Simulation summary

With HSE06, we obtain for SnAgCe (P6<sub>3</sub>mc) a calculated energy gap of 0.00 eV.
Calculations on C<sub>12</sub>H<sub>14</sub>N<sub>4</sub> (P-1) with HSE06 yield a calculated energy gap of 3.20 eV.